DFT results

With DFT (LDA), we obtain for TiBrClI [#11] (remark: doubtful: it includes the strain energy of another functional's geometry) a mixing energy relative to TiBr₂I and TiCl₂I in the Cmcm structure of -3.137 meV per atom.

Calculations on neutral antisite Ni on the Cu sublattice (Ni_Cu) in Ni₃CuO [#221] (relative to the pure elements, supercell of 40 atoms) with DFT (PBEsol) yield an E_form of 0.61 eV.

With DFT (PBEsol), we obtain for a B dopant on a Zn site (site 1 of 4) in Cd2Zn4SeTe5 [No. 1] (1 in 8) a substitution energy of 3.10 eV.

Calculations on Zn at a substitutional site (Zn_Al) (site 1 of 2) in Al [#213] (1 in every 40 substituted) with DFT (r2SCAN) yield a lattice parameter a of 6.892 Å, a mean distance between the dopant and its 12 nearest neighbours of 2.798 Å and a ΔV/V (per-atom volumes) of -0.410 %.

With optPBE-vdW, we obtain for a (101)-oriented ScTi₄In₅ surface [#123] (film thickness 11.9 Å) an E_vac − E_F of 3.87 eV.

With hybrid DFT (HSE06), we obtain for the (010) surface of GaAl4P4As [Cm] (7.8 Å film) a computed E_gap of 2.02 eV.

Calculations on a (010)-oriented ZnTe surface [#59] (film thickness 6.6 Å) with PBEsol+D3(BJ) (remark: doubtful: it includes the strain energy of another functional's geometry) yield a surface formation energy of 0.39 J/m2. When ZnTe (F-43m) is measured, the surface energy is 0.56 J/m² ((110) face, fracture energy, fracture experiments).

Calculations on a neutral N monovacancy (v_N) (site 1 of 3) in VW₅N₆ [#187] (48-atom host supercell) with DFT (r2SCAN) yield a density of states N(E) averaged over approximately E_F ± 0.4 eV of 0.437 states/eV per atom.

Calculations on Ga substituting for Cu in FePt6Cu [P4/mmm] (1 in 4) with SOGGA (remark: doubtful: it includes the strain energy of another functional's geometry) yield a substitution energy of -1.30 eV.

With OFR2, we obtain for Ti₇Cr₆ [#166] a density of states N(E) averaged over approximately E_F ± 0.4 eV of 1.248 states/eV per atom.

With hybrid DFT (HSE06), we obtain for Ga₂Al₉InP₆Sb₆ [#6] (distant dopant pair) a d_min(In–In) of 5.827 Å.

With rVV10, we obtain for PdTeO₃ [#11] an orientationally averaged effective hole mass (harmonic average) of 1.821 m₀, a Hill-averaged shear modulus G_H of 19.93 GPa, a Young's modulus E in the Hill approximation of 51.87 GPa and a Poisson's ratio (Voigt–Reuss–Hill average) of 0.301.

Calculations on Sn substituting for Ti in a sheet of TiZrTaSe6 (1 in 4) with MACE-MPA-0 (machine-learned potential) yield a substitution energy of 2.69 eV.

With r2SCAN+D3(BJ)-ATM, we obtain for a neutral Se monovacancy (V_Se) in CuAlSe₂ [#84] (relative to the pure elements, supercell of 32 atoms) an E_form of 2.60 eV.

Calculations on Nb6WRh [Pm-3] with MS-PBEl yield a density of states N(E) averaged over approximately E_F ± 0.4 eV of 0.969 states/eV per atom.

Calculations on Ti₂TaSi₅Ge [#1] with DFT (r2SCAN) yield a transverse elastic wave velocity in the polycrystal of 4.710 km/s and a θ_D from elastic constants of 634.1 K.

With PET-MAD-S 1.6 (machine-learned potential), we obtain for a (100)-oriented ordered CdS₀.₄Se₀.₆ surface [#44] (film thickness 4.2 Å) a surface formation energy of 0.33 J/m2.

With DFT (PBEsol), we obtain for Cs₄Cu₂SbBi [#38] a ΔH_f of -0.25 eV/atom.

Calculations on a (11-20)-oriented Au₃Cu surface [#166] (film thickness 7.1 Å) with DFT (LDA) (remark: doubtful: it includes the strain energy of another functional's geometry) yield a surface formation energy of 1.87 J/m2.

With DFT (PBEsol), we obtain for Hf₈Si [#139] a stiffness matrix element C33 of 158.8 GPa, a stiffness matrix element C44 of 74.97 GPa, a Poisson's ratio (Voigt–Reuss–Hill average) of 0.313, a v_L (polycrystal) of 3.735 km/s, a transverse elastic wave velocity in the polycrystal of 1.950 km/s and a θ_D from elastic constants of 238.3 K.

Calculations on CaMnOS [#36] with DFT (PBEsol) (remark: not the ground state) yield a largest local spin magnetic moment μ_spin of 3.872 Bohr magnetons.

With DFT (r2SCAN), we obtain for Hf2Nb4C3 [C2/m] a volume per atom of 14.7 Å³ per atom.

Calculations on ZrTiPd [#123] with EAM (force field) (remark: doubtful: it relaxed to a cell whose proportions differ from the given one's by over 8%; without LO-TO splitting) yield a maximum zone-center phonon frequency (no LO-TO splitting) of 233 cm-1.

With DFT (r2SCAN), we obtain for a neutral Pt vacancy (site 3 of 3) in Ca2Pt4Ga3Al [P-4m2] (30-atom cell) a mean outward NN displacement Δr around the defect of -0.026 Å and a largest displacement of a host atom of 0.121 Å.